{"compound": "C18H10Cl2O2S2", "space_group": "P-1", "system": "-1.2% uniaxial strain along [100]", "method": "PET-MAD-S 1.6+D3(BJ) (machine-learned potential)", "remark": "without LO-TO splitting", "ω_max(Γ) [cm-1]": 3200}
{"compound": "MgSnN2", "space_group": "R-3m", "method": "DFT-PBEsol", "remark": "without LO-TO splitting", "ω_max(Γ) [cm-1]": 584}
{"compound": "CrNi6Sn", "space_group": "P4/mmm", "method": "PET-OMat-S (machine-learned potential)", "remark": "without LO-TO splitting", "ω_max(Γ) [cm-1]": 278}
{"compound": "GaB3NPAs2", "space_group": "Cm", "method": "DFT-PBEsol", "remark": "without LO-TO splitting", "ω_max(Γ) [cm-1]": 820}